H2 Mg1 O4 Pt1 in C2/m, no. 12
functional: r2SCAN
elongation of the Wulff shape: 1.04
equilibrium morphology flatness: 2.87
area fraction of the dominant facet family in the Wulff shape: 56 %
area-averaged γ of the equilibrium crystal shape (ECS): 0.85 J m⁻²
formation energy of a 5-nanometer particle: -1.367 eV/atom
Wadell sphericity of the Wulff polyhedron: 0.74

Ga1 N7 Sc7 in P3m1, no. 156
functional: r2SCAN
elongation of the Wulff shape: 1
equilibrium morphology flatness: 1.14
area-averaged γ of the equilibrium crystal shape (ECS): 1.39 J m⁻²
formation energy of a 5-nanometer particle: -1.768 eV/atom
Wadell sphericity of the Wulff polyhedron: 0.83

Sc3IrO in Cmcm
functional: r2SCAN
elongation of the Wulff shape: 1.12
equilibrium morphology flatness: 1.06
area fraction of the dominant facet family in the Wulff shape: 26 %
area-averaged γ of the equilibrium crystal shape (ECS): 1.40 J m⁻²
formation energy of a 5-nanometer particle: -1.602 eV/atom
Wadell sphericity of the Wulff polyhedron: 0.95

Ba3 Cs1 Ir1 O13 Rb1 Ta3 in Amm2, no. 38
functional: r2SCAN+rVV10
elongation of the Wulff shape: 1
area fraction of the dominant facet family in the Wulff shape: 73 %

Ca1 K2 Mn4 Na1 O16 Sr1 Y3 in P-1, no. 2
functional: r2SCAN
elongation of the Wulff shape: 1.26
equilibrium morphology flatness: 2.99
area fraction of the dominant facet family in the Wulff shape: 63 %
area-averaged γ of the equilibrium crystal shape (ECS): 0.59 J m⁻²
formation energy of a 5-nanometer particle: -2.605 eV/atom

Mg5 O6 Zn1 in C2/m, no. 12
functional: r2SCAN
elongation of the Wulff shape: 1
equilibrium morphology flatness: 1
area fraction of the dominant facet family in the Wulff shape: 67 %
area-averaged γ of the equilibrium crystal shape (ECS): 1.05 J m⁻²
formation energy of a 5-nanometer particle: -2.667 eV/atom
Wadell sphericity of the Wulff polyhedron: 0.81

CsBe2ScAl6V2O18 in R-3m
functional: r2SCAN
elongation of the Wulff shape: 1
equilibrium morphology flatness: 5.22
area fraction of the dominant facet family in the Wulff shape: 73 %
area-averaged γ of the equilibrium crystal shape (ECS): 0.46 J m⁻²
formation energy of a 5-nanometer particle: -3.007 eV/atom

Si4 Ti5 in Pnma, no. 62
functional: r2SCAN
elongation of the Wulff shape: 1.02
equilibrium morphology flatness: 1.06
area fraction of the dominant facet family in the Wulff shape: 15 %
area-averaged γ of the equilibrium crystal shape (ECS): 2.10 J m⁻²
formation energy of a 5-nanometer particle: -0.571 eV/atom
Wadell sphericity of the Wulff polyhedron: 0.97

Mg13Sb9 in R-3m
functional: r2SCAN+rVV10
remark: with most of the surface rearranged
elongation of the Wulff shape: 1
Wadell sphericity of the Wulff polyhedron: 0.83

B1 Ba3 C25 F5 La1 in P1, no. 1
functional: r2SCAN
elongation of the Wulff shape: 1.07
equilibrium morphology flatness: 8.02
area fraction of the dominant facet family in the Wulff shape: 72 %
area-averaged γ of the equilibrium crystal shape (ECS): 0.62 J m⁻²
Wadell sphericity of the Wulff polyhedron: 0.49

Ge1 Sb3 Te6 in P2_1/m, no. 11
functional: r2SCAN+rVV10
elongation of the Wulff shape: 1.1
equilibrium morphology flatness: 1.56
area fraction of the dominant facet family in the Wulff shape: 33 %
area-averaged γ of the equilibrium crystal shape (ECS): 0.27 J m⁻²
formation energy of a 5-nanometer particle: 0.021 eV/atom
Wadell sphericity of the Wulff polyhedron: 0.89

O12 Sc6 V1 in R-3, no. 148
functional: r2SCAN
elongation of the Wulff shape: 1.07
equilibrium morphology flatness: 1
area fraction of the dominant facet family in the Wulff shape: 48 %
area-averaged γ of the equilibrium crystal shape (ECS): 0.83 J m⁻²
formation energy of a 5-nanometer particle: -3.355 eV/atom
Wadell sphericity of the Wulff polyhedron: 0.91

Ge1 Sc5 Te4 in I4/m, no. 87
functional: r2SCAN+rVV10
elongation of the Wulff shape: 1
equilibrium morphology flatness: 1.03
area fraction of the dominant facet family in the Wulff shape: 44 %
area-averaged γ of the equilibrium crystal shape (ECS): 0.64 J m⁻²
formation energy of a 5-nanometer particle: -1.152 eV/atom
Wadell sphericity of the Wulff polyhedron: 0.85

Ba3O2 in I41md
functional: r2SCAN+rVV10
remark: with most of the surface rearranged
elongation of the Wulff shape: 1.21
equilibrium morphology flatness: 1
area fraction of the dominant facet family in the Wulff shape: 36 %
area-averaged γ of the equilibrium crystal shape (ECS): 0.37 J m⁻²
formation energy of a 5-nanometer particle: -2.075 eV/atom
Wadell sphericity of the Wulff polyhedron: 0.96

CaF2 in Fm-3m
functional: r2SCAN+rVV10
elongation of the Wulff shape: 1
equilibrium morphology flatness: 1
area-averaged γ of the equilibrium crystal shape (ECS): 0.60 J m⁻²
formation energy of a 5-nanometer particle: -4.219 eV/atom
Wadell sphericity of the Wulff polyhedron: 0.85
measured: surface energy 0.45 J/m² (experimental)

Hf5 Si3 in P6_3/mcm, no. 193
functional: r2SCAN
elongation of the Wulff shape: 1
equilibrium morphology flatness: 1.14
area fraction of the dominant facet family in the Wulff shape: 33 %
area-averaged γ of the equilibrium crystal shape (ECS): 2.12 J m⁻²
formation energy of a 5-nanometer particle: -0.484 eV/atom
Wadell sphericity of the Wulff polyhedron: 0.96

rutile-type iridium oxide
functional: r2SCAN
elongation of the Wulff shape: 1.03
equilibrium morphology flatness: 1
area fraction of the dominant facet family in the Wulff shape: 45 %
area-averaged γ of the equilibrium crystal shape (ECS): 1.94 J m⁻²
formation energy of a 5-nanometer particle: -0.782 eV/atom
Wadell sphericity of the Wulff polyhedron: 0.92

In1 Sb1 Se2 in R-3m, no. 166
functional: r2SCAN+rVV10
elongation of the Wulff shape: 1
equilibrium morphology flatness: 1.11
area-averaged γ of the equilibrium crystal shape (ECS): 0.34 J m⁻²
formation energy of a 5-nanometer particle: -0.252 eV/atom
Wadell sphericity of the Wulff polyhedron: 0.96

Cd1 Cu4 Tm1 in F-43m, no. 216
functional: r2SCAN
elongation of the Wulff shape: 1
equilibrium morphology flatness: 1
area fraction of the dominant facet family in the Wulff shape: 46 %
area-averaged γ of the equilibrium crystal shape (ECS): 1.61 J m⁻²
formation energy of a 5-nanometer particle: -0.096 eV/atom
Wadell sphericity of the Wulff polyhedron: 0.99

Mo3 W1 in Fm-3m, no. 225
functional: r2SCAN
elongation of the Wulff shape: 1
equilibrium morphology flatness: 1
area fraction of the dominant facet family in the Wulff shape: 48 %
area-averaged γ of the equilibrium crystal shape (ECS): 3.25 J m⁻²
formation energy of a 5-nanometer particle: 0.392 eV/atom
Wadell sphericity of the Wulff polyhedron: 0.97

SrZn11 in I41/amd
functional: r2SCAN+rVV10
elongation of the Wulff shape: 1.03
equilibrium morphology flatness: 1
area fraction of the dominant facet family in the Wulff shape: 24 %
area-averaged γ of the equilibrium crystal shape (ECS): 1.30 J m⁻²
formation energy of a 5-nanometer particle: -0.052 eV/atom
Wadell sphericity of the Wulff polyhedron: 0.98

dicalcium ferrite in Pnma, no. 62
functional: r2SCAN+U
elongation of the Wulff shape: 1.12
equilibrium morphology flatness: 1.06
area-averaged γ of the equilibrium crystal shape (ECS): 1.32 J m⁻²
formation energy of a 5-nanometer particle: -2.323 eV/atom
Wadell sphericity of the Wulff polyhedron: 0.96

Pd13Ge2 in P-1
functional: r2SCAN
elongation of the Wulff shape: 1.02
equilibrium morphology flatness: 1.01
area fraction of the dominant facet family in the Wulff shape: 15 %
area-averaged γ of the equilibrium crystal shape (ECS): 1.45 J m⁻²
formation energy of a 5-nanometer particle: -0.044 eV/atom
Wadell sphericity of the Wulff polyhedron: 0.94

TaW7 in Im-3m
functional: r2SCAN
elongation of the Wulff shape: 1
equilibrium morphology flatness: 1
area fraction of the dominant facet family in the Wulff shape: 55 %
area-averaged γ of the equilibrium crystal shape (ECS): 3.60 J m⁻²
formation energy of a 5-nanometer particle: 0.397 eV/atom
Wadell sphericity of the Wulff polyhedron: 0.96